Calculated properties

DFT (r2SCAN) run on Pt5Ga3 (Pbam) finished: Pt–Ga nearest-neighbor distance = 2.54 Å
DFT (r2SCAN) run on ScIn (P4/mmm) finished: Sc–In nearest-neighbor distance = 3.14 Å